Relaxed structures from a DFT study of these cases:
- the reaction ZrBr2* + F* + HBr(g) → ZrBr3* + HF(g) at a top Zr atom (originally bonded to 6 F; already out on the surface, 6.4 Å from its lattice site) on fluorinated monoclinic ZrO2(-111), with 18.0 F per nm²
- the reaction ZrBr3* + F* → Zr vacancy + ZrFBr3(g) at a top Zr atom (originally bonded to 6 F; already out on the surface, 6.4 Å from its lattice site) on fluorinated monoclinic ZrO2(-111), with 18.0 F per nm²
- the reaction Zr* + 4 F* → Zr vacancy + ZrF4(g) at a top Zr atom (originally bonded to 6 F; already out on the surface, 6.4 Å from its lattice site) on fluorinated monoclinic ZrO2(-111), with 18.0 F per nm²
- the reaction Zr* + 4 F* + 3 HBr(g) → Zr vacancy + ZrFBr3(g) + 3 HF(g) at a top Zr atom (originally bonded to 6 F; already out on the surface, 6.4 Å from its lattice site) on fluorinated monoclinic ZrO2(-111), with 18.0 F per nm²
- the reaction ZrBr2* + F* + SiBr4(g) → ZrBr3* + SiFBr3(g) at a top Zr atom (originally bonded to 6 F; already out on the surface, 6.4 Å from its lattice site) on fluorinated monoclinic ZrO2(-111), with 18.0 F per nm²
- the reaction Zr* + 4 F* + 3 SiBr4(g) → Zr vacancy + ZrFBr3(g) + 3 SiFBr3(g) at a top Zr atom (originally bonded to 6 F; already out on the surface, 6.4 Å from its lattice site) on fluorinated monoclinic ZrO2(-111), with 18.0 F per nm²
- a top Zr atom (originally bonded to 6 F; already out on the surface, 6.4 Å from its lattice site) carrying 2 Br (the surface has 2 F fewer) on fluorinated monoclinic ZrO2(-111), with 18.0 F per nm²
- a top Zr atom (originally bonded to 6 F; already out on the surface, 6.4 Å from its lattice site) carrying 3 Br (the surface has 3 F fewer) on fluorinated monoclinic ZrO2(-111), with 18.0 F per nm²

They can include metastable forms and reference structures, such as a clean host or a free molecule. Learned potentials proposed many of the starting structures, and made any amorphous part.

A slab (Br3F45O48Zr36), relaxed in r2SCAN+rVV10 with the first 48 atoms held:
132
Lattice="11.9703 0 0 -4.9808 11.1149 0 0 0 30" pbc="T T F"
F 9.416 1.998 6.005
F 3.769 5.708 6.004
F -1.879 9.416 6
F 6.556 1.361 6.582
F 0.907 5.067 6.582
F 7.224 8.771 6.582
F 2.499 2.951 6.812
F 8.819 6.657 6.812
F 3.168 10.36 6.813
F -0.054 2.424 6.918
F 6.268 6.127 6.92
F 0.618 9.832 6.919
F 1.662 0.015 7.116
F 7.983 3.722 7.116
F 2.332 7.427 7.116
F 10.669 0.321 7.457
F 5.018 4.027 7.457
F -0.633 7.733 7.457
Zr 9.733 2.516 7.792
Zr 4.082 6.221 7.793
Zr -1.568 9.925 7.79
O 4.276 0.652 7.855
O -1.375 4.358 7.854
O 4.945 8.062 7.856
Zr 6.382 0.217 8.083
Zr 0.73 3.923 8.081
Zr 7.05 7.628 8.082
Zr 3.832 2.529 8.253
Zr -1.818 6.235 8.253
Zr 4.502 9.94 8.254
F 8.421 0.907 8.529
F 2.77 4.612 8.528
F -2.88 8.319 8.529
Zr 0.496 0.382 8.725
Zr 6.815 4.087 8.724
Zr 1.165 7.793 8.724
F 1.828 2.098 8.913
F 8.149 5.802 8.914
F 2.499 9.507 8.915
O 5.924 2.207 8.965
O 0.273 5.912 8.964
O 6.593 9.617 8.966
O -0.662 2.122 9.224
O 5.658 5.827 9.225
O 0.008 9.533 9.225
O 8.57 3.279 9.473
O 2.92 6.984 9.473
O -2.73 10.69 9.473
O 3.827 2.943 10.207
O -1.818 6.653 10.203
O 4.528 10.383 10.204
O 6.653 0.233 10.503
O 0.975 3.878 10.505
O 7.352 7.654 10.54
O 0.239 0.301 10.834
O 6.553 3.997 10.829
O 0.876 7.728 10.83
Zr 5.554 2.014 11.087
Zr -0.089 5.716 11.123
Zr 6.223 9.421 11.135
O 4.243 0.472 11.325
Zr -0.291 2.343 11.289
Zr 6.026 6.061 11.333
O 4.943 7.861 11.275
O -1.394 4.136 11.378
Zr 0.385 9.773 11.358
O 4.08 5.427 11.534
Zr 2.944 7.229 11.537
Zr -2.681 10.963 11.544
O 9.718 1.736 11.602
Zr 8.607 3.559 11.56
O -1.584 9.148 11.597
Zr 8.43 0.146 11.761
Zr 2.755 3.907 11.797
Zr -2.873 7.561 11.785
O 2.443 9.33 12.035
O 8.065 5.619 12.089
O 1.757 1.893 12.156
O 1.685 5.674 12.154
O 7.287 1.945 12.335
O -3.984 9.398 12.4
O 4.574 2.997 12.666
O -1.187 6.592 12.678
O 5.197 10.344 12.692
F -0.276 2.498 13.41
O 5.924 6.182 13.445
O 0.47 10.138 13.428
O 3.477 7.58 13.573
O 8.745 3.696 13.686
O -2.296 11.091 13.693
O 2.462 3.732 13.935
O -3.255 7.404 13.934
O 8.131 0.027 13.951
F 0.814 7.584 14.023
Zr 2.187 9.159 14.142
Zr 7.739 5.446 14.21
Zr 1.475 1.713 14.261
F 0.105 5.059 14.315
O 0.216 0.099 14.498
Zr 7.777 2.097 14.539
F 6.211 8.744 14.499
F 5.658 1.374 14.608
Zr 4.577 3.341 14.579
Zr -1.121 6.87 14.648
Zr -3.527 9.431 14.611
Zr 5.231 10.736 14.677
O 6.513 3.777 14.778
F 9.83 1.592 15.006
O -1.487 8.827 15.049
Zr 4.774 6.992 15.053
Zr -0.655 10.723 15.19
F 3.375 1.831 15.375
O 4.016 5.124 15.351
F 3.893 9.24 15.41
Zr 1.8 5.125 15.546
F -2.486 5.568 15.489
F 0.962 2.969 15.771
F 6.709 6.249 15.791
F 2.621 7.05 15.844
F 1.12 9.639 15.811
F -2.66 10.782 16.037
F 0.162 6.403 16.245
F 7.634 1.789 16.411
F 7.801 8.755 16.414
F 5.745 10.404 16.644
F 4.739 0.293 16.911
F 5.172 7.77 16.902
F 2.075 4.629 17.325
Zr 6.451 9.012 18.191
Br 7.51 6.964 19.143
Br -4.038 10.814 19.064
Br 4.442 9.356 19.611

A slab (Br3F45O48Zr36), relaxed in r2SCAN+rVV10 with the first 48 atoms held:
132
Lattice="11.9703 0 0 -4.9808 11.1149 0 0 0 30" pbc="T T F"
F 9.416 1.998 6.005
F 3.769 5.708 6.004
F -1.879 9.416 6
F 6.556 1.361 6.582
F 0.907 5.067 6.582
F 7.224 8.771 6.582
F 2.499 2.951 6.812
F 8.819 6.657 6.812
F 3.168 10.36 6.813
F -0.054 2.424 6.918
F 6.268 6.127 6.92
F 0.618 9.832 6.919
F 1.662 0.015 7.116
F 7.983 3.722 7.116
F 2.332 7.427 7.116
F 10.669 0.321 7.457
F 5.018 4.027 7.457
F -0.633 7.733 7.457
Zr 9.733 2.516 7.792
Zr 4.082 6.221 7.793
Zr -1.568 9.925 7.79
O 4.276 0.652 7.855
O -1.375 4.358 7.854
O 4.945 8.062 7.856
Zr 6.382 0.217 8.083
Zr 0.73 3.923 8.081
Zr 7.05 7.628 8.082
Zr 3.832 2.529 8.253
Zr -1.818 6.235 8.253
Zr 4.502 9.94 8.254
F 8.421 0.907 8.529
F 2.77 4.612 8.528
F -2.88 8.319 8.529
Zr 0.496 0.382 8.725
Zr 6.815 4.087 8.724
Zr 1.165 7.793 8.724
F 1.828 2.098 8.913
F 8.149 5.802 8.914
F 2.499 9.507 8.915
O 5.924 2.207 8.965
O 0.273 5.912 8.964
O 6.593 9.617 8.966
O -0.662 2.122 9.224
O 5.658 5.827 9.225
O 0.008 9.533 9.225
O 8.57 3.279 9.473
O 2.92 6.984 9.473
O -2.73 10.69 9.473
O 3.819 2.942 10.202
O -1.811 6.673 10.2
O 4.515 10.371 10.21
O 6.642 0.213 10.475
O 0.968 3.887 10.504
O 7.354 7.664 10.554
O 0.235 0.302 10.833
O 6.555 4.002 10.836
O 0.876 7.732 10.81
Zr 5.552 2.019 11.087
Zr -0.099 5.713 11.128
Zr 6.221 9.431 11.143
O 4.253 0.463 11.339
Zr -0.298 2.349 11.286
Zr 6.036 6.065 11.338
O 4.943 7.867 11.261
Zr 0.37 9.762 11.262
O -1.404 4.14 11.386
O 4.083 5.444 11.538
Zr 2.95 7.235 11.533
O 9.713 1.727 11.593
Zr 8.597 3.542 11.585
O -1.562 9.169 11.627
Zr -2.685 10.99 11.569
Zr 8.423 0.147 11.777
Zr 2.761 3.914 11.8
Zr -2.873 7.571 11.794
O 1.732 1.909 12.148
O 8.087 5.629 12.092
O 1.691 5.691 12.146
O 2.365 9.339 12.087
O 7.27 1.904 12.311
O -3.965 9.428 12.404
O 4.567 3.012 12.639
O -1.191 6.61 12.668
O 5.178 10.345 12.698
F -0.294 2.545 13.408
O 5.953 6.203 13.442
F 0.435 10.216 13.416
O 3.536 7.612 13.561
O 2.686 0.072 13.728
O 8.653 3.648 13.684
O 2.463 3.714 13.93
O -3.234 7.439 13.942
F 0.766 7.745 13.898
O 3.096 11.091 13.959
Zr 7.766 5.429 14.213
Zr 2.271 9.121 14.191
Zr 1.444 1.764 14.272
F 0.155 5.165 14.278
O 0.204 0.131 14.488
F 6.233 8.767 14.507
Zr 7.592 2.049 14.611
Zr 4.579 3.25 14.583
Zr -1.119 6.964 14.634
Zr -3.502 9.471 14.622
O 5.554 1.396 14.735
Zr 5.236 10.756 14.689
O 6.472 3.833 14.799
F 9.758 1.576 14.952
O -1.46 8.939 15.001
Zr 4.816 6.944 15.056
O 3.985 5.131 15.37
F -2.438 5.58 15.439
Zr -0.68 10.928 15.367
F 3.919 9.245 15.454
F 3.234 1.903 15.557
Zr 1.805 5.13 15.551
F 2.561 7.128 15.739
F 1.105 9.764 15.748
F 0.897 3.073 15.761
F 6.747 6.253 15.796
F -2.716 10.823 16.082
F 0.161 6.497 16.209
F 7.829 8.753 16.418
F 7.714 1.841 16.494
F 5.774 10.411 16.647
F 5.186 7.743 16.899
F 4.574 0.16 17.192
F 2.016 4.724 17.361
Zr 6.474 9 18.185
Br -4.031 10.79 19.101
Br 7.522 6.955 19.151
Br 4.438 9.338 19.573

A slab (Br3F45O48Zr36), relaxed in r2SCAN+rVV10 with the first 48 atoms held:
132
Lattice="11.9703 0 0 -4.9808 11.1149 0 0 0 30" pbc="T T F"
F 9.416 1.998 6.005
F 3.769 5.708 6.004
F -1.879 9.416 6
F 6.556 1.361 6.582
F 0.907 5.067 6.582
F 7.224 8.771 6.582
F 2.499 2.951 6.812
F 8.819 6.657 6.812
F 3.168 10.36 6.813
F -0.054 2.424 6.918
F 6.268 6.127 6.92
F 0.618 9.832 6.919
F 1.662 0.015 7.116
F 7.983 3.722 7.116
F 2.332 7.427 7.116
F 10.669 0.321 7.457
F 5.018 4.027 7.457
F -0.633 7.733 7.457
Zr 9.733 2.516 7.792
Zr 4.082 6.221 7.793
Zr -1.568 9.925 7.79
O 4.276 0.652 7.855
O -1.375 4.358 7.854
O 4.945 8.062 7.856
Zr 6.382 0.217 8.083
Zr 0.73 3.923 8.081
Zr 7.05 7.628 8.082
Zr 3.832 2.529 8.253
Zr -1.818 6.235 8.253
Zr 4.502 9.94 8.254
F 8.421 0.907 8.529
F 2.77 4.612 8.528
F -2.88 8.319 8.529
Zr 0.496 0.382 8.725
Zr 6.815 4.087 8.724
Zr 1.165 7.793 8.724
F 1.828 2.098 8.913
F 8.149 5.802 8.914
F 2.499 9.507 8.915
O 5.924 2.207 8.965
O 0.273 5.912 8.964
O 6.593 9.617 8.966
O -0.662 2.122 9.224
O 5.658 5.827 9.225
O 0.008 9.533 9.225
O 8.57 3.279 9.473
O 2.92 6.984 9.473
O -2.73 10.69 9.473
O 3.821 2.942 10.203
O -1.809 6.675 10.198
O 4.515 10.375 10.21
O 6.644 0.212 10.477
O 0.97 3.885 10.504
O 7.352 7.668 10.551
O 0.236 0.303 10.833
O 6.555 4 10.837
O 0.877 7.733 10.81
Zr 5.554 2.018 11.088
Zr -0.098 5.713 11.127
Zr 6.219 9.434 11.143
O 4.254 0.463 11.34
Zr -0.297 2.35 11.286
Zr 6.035 6.068 11.335
O 4.94 7.869 11.255
Zr 0.372 9.762 11.265
O -1.405 4.141 11.377
O 4.085 5.443 11.54
Zr 2.949 7.235 11.534
O 9.717 1.726 11.596
Zr 8.599 3.542 11.581
O -1.561 9.171 11.627
Zr -2.685 10.99 11.569
Zr 8.427 0.141 11.783
Zr 2.764 3.913 11.801
Zr -2.872 7.574 11.789
O 1.739 1.907 12.148
O 8.084 5.634 12.083
O 1.691 5.689 12.144
O 2.366 9.337 12.093
O 7.273 1.897 12.315
O -3.965 9.429 12.405
O 4.571 3.01 12.644
O -1.191 6.61 12.666
O 5.169 10.328 12.703
F -0.271 2.587 13.4
O 5.953 6.23 13.439
F 0.44 10.22 13.418
O 3.534 7.603 13.56
O 2.687 0.071 13.736
O 8.64 3.662 13.671
O 2.469 3.718 13.933
O -3.232 7.443 13.931
F 0.767 7.75 13.897
O 3.094 11.079 13.978
Zr 7.767 5.438 14.2
Zr 2.28 9.118 14.199
Zr 1.445 1.769 14.272
F 0.158 5.174 14.277
O 0.199 0.141 14.458
Zr 7.589 2.057 14.602
Zr 4.578 3.252 14.588
Zr -1.118 6.969 14.631
F 6.264 8.81 14.579
Zr -3.506 9.472 14.621
Zr 5.232 10.785 14.7
O 5.553 1.4 14.75
F 9.761 1.619 14.815
O 6.469 3.841 14.802
O -1.459 8.944 14.993
Zr 4.812 6.952 15.065
O 3.985 5.141 15.371
F -2.438 5.581 15.424
F 3.967 9.209 15.444
Zr -0.686 10.925 15.367
F 3.229 1.897 15.561
Zr 1.804 5.137 15.553
F 2.561 7.141 15.746
F 0.901 3.084 15.763
F 6.74 6.266 15.774
F 1.106 9.766 15.75
F -2.748 10.809 16.091
F 0.161 6.505 16.208
F 7.931 8.608 16.412
F 7.775 1.82 16.477
F 5.211 7.681 16.954
F 4.546 0.142 17.196
Br 5.72 10.875 17.318
F 2.019 4.744 17.366
Zr 6.824 8.37 18.309
Br 7.739 6.084 18.761
Br -3.399 9.768 19.416
F 5.457 8.479 19.587
